DFT (r2SCAN) predicts that Zn5Se4S in No. 156 has a hole polaron mass of 1.5 m_e.

DFT (r2SCAN) gives Y3Mg2AgAu2In in No. 38 a field gradient Vzz (Au) of 20.7 ×10²¹ V/m², a field gradient's asymmetry (Au) of 0.17, a quadrupole coupling size (Au) of 273 MHz and a highest NQR line (Au) of 137 MHz.

r²SCAN shifted to the HSE06 gap predicts that MgPd2F8 in C2/m has a Abbe number of 7.1.

HSE06 + spin-orbit coupling gives conduction electrons in titanium platinum antimonide Ti3Pt4Sb4 in No. 121 a highest power factor over relaxation time (with a coefficient of at least 100 microvolt per K, 300 K) of 10 ×10¹⁰ W/(m K² s).

DFT (r2SCAN) predicts that TaNbIrPd in Pmmm has a field gradient Vzz (Ir) of -7.25 ×10²¹ V/m², a field gradient's asymmetry (Ir) of 0.02, a quadrupole coupling size (Ir) of 143 MHz and a highest NQR line (Ir) of 71.6 MHz.

DFT (r2SCAN) predicts that the 193Ir Mössbauer spectrum of Co4Ir in Imma has a quadrupole splitting (Ir) of 0.77 mm/s, a field gradient Vzz (Ir) of 5.01 ×10²¹ V/m² and a field gradient's asymmetry (Ir) of 0.02.

DFT (r2SCAN) gives intermetallic ZrPd2Au in No. 59 a field gradient Vzz (Au) of 25.6 ×10²¹ V/m², a field gradient's asymmetry (Au) of 0.34, a quadrupole coupling size (Au) of 339 MHz and a highest NQR line (Au) of 173 MHz.

DFT (r2SCAN) predicts that Mn2CrGeS6 in No. 146 has a rms displacement at 298 K (S, c) of 0.091 Å and a rms displacement at 298 K (S, perpendicular to c) of 0.087 Å.

r²SCAN+rVV10 predicts that the cesium cobalt oxide Cs3CoO2 in No. 62 has a mean Bader basin volume (Cs) of 34.5 Å³, a mean Bader basin volume (Co) of 26.1 Å³ and a mean Bader basin volume (O) of 16.9 Å³.

r²SCAN + spin-orbit coupling gives the strontium vanadium cobalt arsenide SrVCoAs2 in No. 119 an orbital moments (spins along c, As) of 0.002 μB and an orbital moments (spins along a, As) of 0.002 μB.

DFT (r2SCAN) predicts that intermetallic ScIrAl5 in No. 123 has a field gradient Vzz (Ir) of 8.20 ×10²¹ V/m² and a field gradient's asymmetry (Ir) of 0.00.

DFT (r2SCAN) gives intermetallic Ba8AuIn2 in No. 12 a plasma frequency of 1.29 eV, a rms Fermi velocity of 2.12 ×10⁵ m/s, a resistivity times mean free path of 65.9 ×10⁻¹⁶ Ω m², a lowest plasma frequency of 0.89 eV, a highest plasma frequency of 1.73 eV and a resistivity times mean free path along best axis of 39.9 ×10⁻¹⁶ Ω m².

r²SCAN with HSE06 band edges predicts that an aluminum interstitial in zinc blende AlAs in No. 216 has a zero phonon line (electron capture at charge +3) of 1.21 eV, a relaxation energy (electron capture at charge +3) of 0.12 eV, a mean phonon energy (electron capture at charge +3) of 35 meV, an emission peak if radiative (electron capture at charge +3) of 1.09 eV and an emission width at 300 K (electron capture at charge +3) of 0.20 eV.

r²SCAN with HSE06 band edges gives substitutional vanadium on the aluminum site in BaAl(BO3)F2 in No. 190 a zero phonon line (electron capture at charge +1) of 4.79 eV, a relaxation energy (electron capture at charge +1) of 1.30 eV, a mean phonon energy (electron capture at charge +1) of 96 meV, a lower bound on the Huang Rhys factor (electron capture at charge +1) of 13.6, a classical barrier to nonradiative capture (electron capture at charge +1) of 2.33 eV and an emission peak if radiative (electron capture at charge +1) of 3.49 eV.

DFT (r2SCAN) predicts that the 193Ir Mössbauer spectrum of Gd2MgIrO6 in P21/c has a quadrupole splitting (Ir) of -4.42 mm/s, a field gradient Vzz (Ir) of -28.5 ×10²¹ V/m² and a field gradient's asymmetry (Ir) of 0.20.

DFT (r2SCAN) gives intermetallic CrNi2Ir2 in No. 71 a field gradient's asymmetry (Cr) of 0.27.

DFT (r2SCAN) predicts that the magnesium beryllium sulfide MgBe2S3 in No. 9 (remark: signs depend on the cell's orientation) has a Pockels coefficient (r13) of 0.06 pm/V and a Pockels coefficient (r23) of 0.04 pm/V.

DFT (r2SCAN) predicts that intermetallic VNi2Pt in No. 139 has a field gradient's asymmetry (Ni) of 0.08.

DFT (r2SCAN) predicts that intermetallic CaIr4In2Sn4 in No. 121 has a quadrupole coupling size (Ir) of 227 MHz and a highest NQR line (Ir) of 124 MHz.

DFT (r2SCAN) predicts that intermetallic BaRhIr2Ga4 in No. 166 has a field gradient Vzz (Ir) of -0.36 ×10²¹ V/m², a field gradient's asymmetry (Ir) of 0.00, a quadrupole coupling size (Ir) of 7.07 MHz and a highest NQR line (Ir) of 3.53 MHz.

r²SCAN+rVV10 predicts that the barium gold tin selenide BaAu2SnSe4 in No. 40 has a field gradient Vzz (Au) of -29.9 ×10²¹ V/m² and a field gradient's asymmetry (Au) of 0.66.

r²SCAN + spin-orbit coupling gives intermetallic Mn2FeIr in No. 139 an orbital moments (spins along a, Ir) of 0.036 μB and an orbital moments (spins along c, Mn) of 0.023 μB.

r²SCAN+rVV10 with HSE06 band edges predicts that substitutional manganese on the indium site in sodium thulium indium selenide Na3Tm2InSe6 in No. 12 (in the growth that favours it most) has a formation energy with Fermi level at valence band top (charge +1) of -0.35 eV, a formation energy with Fermi level at valence band top (charge 0) of 0.21 eV and a formation energy with Fermi level at valence band top (charge -1) of 1.10 eV.

r²SCAN with HSE06 band edges predicts that substitutional bromine in α-Ge has a transition level above valence band (+1/0) of 0.40 eV and a transition level below conduction band (+1/0) of 0.37 eV.

DFT (r2SCAN) predicts that Ir-193 Moessbauer spectrometry of intermetallic La2IrGa in No. 11 has a quadrupole splitting (Ir) of -5.38 mm/s, a field gradient Vzz (Ir) of -32.8 ×10²¹ V/m² and a field gradient's asymmetry (Ir) of 0.63.

DFT (r2SCAN) gives intermetallic ScNb4Mn5 in No. 123 a Curie Weiss temperature of 953 K.

r²SCAN+rVV10 gives the lanthanum gold antimonide La3Au3Sb4 in No. 220 a field gradient Vzz (Au) of -2.65 ×10²¹ V/m² and a field gradient's asymmetry (Au) of 0.00.

DFT (r2SCAN) gives a HfGe2 contact on InGaAs2(001) an interface energy of -0.23 J/m².

r²SCAN with HSE06 band edges predicts that a Cd contact on Cd2SeTe(001) (remark: this method failed a lab check: a barrier's change between two contacts on one III–V crystal; this method failed a lab check: a barrier's change between two nitrides or other such compounds on Si or Ge) has an electron barrier of -0.16 eV.

DFT (r2SCAN) predicts that V5Ga2C3 in R-3m has a lowest plasmon of 13.56 eV and a width of hyperbolic range of 0.00 eV.

DFT (r2SCAN) gives intermetallic YAu3Zn3 in No. 148 a field gradient Vzz (Au) of 16.2 ×10²¹ V/m², a field gradient's asymmetry (Au) of 0.04, a quadrupole coupling size (Au) of 214 MHz and a highest NQR line (Au) of 107 MHz.

r²SCAN with HSE06 band edges predicts that W on V's site in BaV8O21 in P-1 (site 2i at 0.46 0.18 0.08, in the growth that favours it most) (remark: further charges may be stable) has a formation energy with Fermi level in mid gap of -0.89 eV.